Simulation summary

At the HSE level, LaBiMn2O6 in R3, rhombohedral shows a computed band-gap energy of 0.3 eV.
At the HSE level, AgBiCdF6 in P-6, hexagonal shows a computed band-gap energy of 5.0 eV.
At the HSE level, ZnBe2N2 in I4/mmm, tetragonal shows a computed band-gap energy of 3.0 eV.
According to r²SCAN, LiMoO3 in P2_1/c, monoclinic has a computed band-gap energy of 1.1 eV.
At the HSE level, K4ZnBeO4 in I222 shows a computed band-gap energy of 4.3 eV.
At the GGA-PBEsol level, Cs2YAcO4 in P3m1, trigonal shows a computed band-gap energy of 2.4 eV.
According to HSE, TlTeO2F in Cm, monoclinic has a computed band-gap energy of 3.2 eV.
In experiments on Cu2ZnSiSe4 (Pc), the band gap is 2.22 eV (wurtz-kesterite, direct). According to HSE06 with spin-orbit coupling, Cu2ZnSiSe4 in Pc has a computed band-gap energy of 2.0 eV.
At the HSE level, Al(SeH)Se in Pma2 shows a computed band-gap energy of 3.8 eV.
Experiment gives BaTiO3 (P4mm) a band gap of 3.2 eV (tetragonal, approximate). According to HSE, tetragonal perovskite BTO has a computed band-gap energy of 3.3 eV.
According to HSE, AgCuI2 in P-4m2, tetragonal has a computed band-gap energy of 2.4 eV.
At the r²SCAN level, LaZnIn2Al in I4mm, tetragonal shows a computed band-gap energy of 0.0 eV.